First-principles data

Compound & Space group & Case & Theory & Substitution energy [eV] \\
\hline
YCuW2O8 & P2/c & Ni substituting for Cu, 1 in 4 & DFT-PBEsol & 0.62 \\